First-principles data

Q: What does r²SCAN ΔSCF on r²SCAN+rVV10 geometries give for a C atom (bonded to H and 2 C; one of 3 alike) of intact adsorbed pyridine on pristine p(2×2)-reconstructed Ge(100) with buckled dimers (surface coverage 0.78 nm⁻²) (remark: not checked against measurements; less sure, as electrons probably drifted into a level that the hole pulls down)?
A: The core-level C 1s binding-energy shift (relative to C bonded to H and 2 C in gaseous pyridine, 1.39 and 1.39 Å from its heavy neighbours) is -0.37 eV and the final-state (screening) part of the C 1s shift (relative to C bonded to H and 2 C in gaseous pyridine, 1.39 and 1.39 Å from its heavy neighbours) is -2.06 eV.